Simulation summary

MoWSSe$_{3}$, sheet / GGA-PBEsol (remark: doubtful) / ionization energy: 5.5 eV
CaLiAs [P4/nmm], (100) face, 10.5 Å thin film / LDA (remark: doubtful: the cell, or its vacuum, may be too small for this result) / ionization energy: 3.1 eV
SnGeSb$_{4}$Te$_{8}$ [C2/m], sheet, 1-layer / r²SCAN / ionization energy: 4.8 eV
Sn$_{3}$K$_{2}$Te$_{5}$ [C2/m], (100) face, 13.6 Å thin film / r2SCAN+SOC / ionization energy: 3.8 eV
GeI$_{2}$ [P-3m1], sheet, 4 ML / LDA / ionization energy: 5.7 eV
ScCuSSe [C2/m], (100) surface, 6.2 Å film / r²SCAN / ionization energy: 4.9 eV
Cu$_{2}$CaGeS$_{4}$ [I-42m], (100) face, 14.5 Å thin film / r²SCAN / ionization energy: 5.2 eV
MgCdSSe [P3m1], (11-20) surface, 6.3 Å film / HSE12 / ionization energy: 6.9 eV
Al$_{2}$In$_{2}$AsSb$_{3}$ [P1], (010) face, 8.8 Å thin film / optPBE-vdW / ionization energy: 4.9 eV
ordered AlP$_{0.5}$As$_{0.5}$ [I-42d], (110) face, 7.9 Å thin film / HSE / ionization energy: 6.1 eV
LiRaFeF6 [P312], (11-20) surface, 5.3 Å film / r2SCAN+rVV10 / ionization energy: 7.1 eV
TiSn2Pt2Se10 [C2/m], sheet, 1 layer / rVV10 / ionization energy: 5.7 eV